compound, symmetry, theory, "share of the time for which Ce's 4f shell is empty, in the Kondo model [%]", mean strength of the 4f shell's mixing over the 3 eV below the Fermi level [meV]
Ce2AlSi3, Imm2, DFT (PBEsol), 7, 82